First-principles data

We ran HSE06 on the (001) facet of Cr$_2$CuO$_4$ in #141 (top layer a half-occupied layer of Cu, then Cr$_2$O$_4$, from the bulk band edges) and found that its electron affinity is 3.64 eV. We ran r2SCAN on the (010) facet of CaMgO$_6$Si$_2$ in #15 (top layer Mg, then 2 O, from the bulk band edges) and found that its electron affinity is 2.46 eV. We ran r²SCAN+rVV10 on the (100) facet of Mg(ClO$_4$)$_2$·2H$_2$O in #12 (top layer O, then O and 2 H, from the bulk band edges) and found that its electron affinity is 1.99 eV. When the (001) surface of MnV2O4 in I41/a (ending in half a plane of Mn over 2 O, from the bulk band edges) is calculated with r²SCAN+U, the electron affinity is 2.76 eV.